Calculated properties

Task: estimate the r2SCAN50 result for CsRbAg2S6 [C2, monoclinic] (remark: doubtful: it includes the strain energy of another functional's geometry).
Answer: ΔE_mix vs. C2/c CsAgS3 and C2/c RbAgS3 2.553 meV atom⁻¹